PBEsol+D3 predicts that tetragonal Ag2BGaSe4 [I-4] has a formation energy per atom of -0.24 eV/atom.

r2SCAN+D3(BJ)-ATM gives monoclinic Al3AsIn4P6 [Cm] (remark: doubtful: it includes the strain energy of another functional's geometry) a formation energy per atom of -0.51 eV/atom.

r2SCAN+D3(BJ)+SOC predicts that tetragonal AlCuSe4Si [I-4] has a formation energy per atom of -0.63 eV/atom.

HSE06 predicts that trigonal SeTeZn2 [P3m1] (remark: doubtful: it includes the strain energy of another functional's geometry) has a formation energy per atom of -0.71 eV/atom.

MACE-MPA-0 (machine-learned potential) predicts that Hf2N2S [Immm] has a formation energy per atom of -1.79 eV/atom.

SevenNet-l3i5 (machine-learned potential) predicts that tetragonal GeMnRb2S4 [I-42m] has a formation energy per atom of -0.82 eV/atom.

PBEsol predicts that cubic Ni2ScZr [Fm-3m] has a formation energy per atom of -0.44 eV/atom.

r2SCAN predicts that orthorhombic C3Hf2NTa2 [Pmmm] has a formation energy per atom of -1.14 eV/atom.